Computed values

According to r2SCAN+rVV10, orthorhombic AcAsS (Pnma) has a density of 7.03 g/cm³, an E_compound − E_competing phases of -93 meV/atom and an energy of cohesion of 5.25 eV/atom.

According to r²SCAN, orthorhombic BaNb2O5 (Cmmm) has a density of 6.51 g/cm³, an E_compound − E_competing phases of 29 meV/atom, an energy of cohesion of 6.63 eV/atom and a total DOS at the Fermi energy of 0.22 per eV per atom.